| Formula | Space group | Method | Remark | Formation energy [eV per atom] |
|---|---|---|---|---|
| Co5PtCu | I4mm | AM05 | doubtful: it includes the strain energy of another functional's geometry | 0.06 |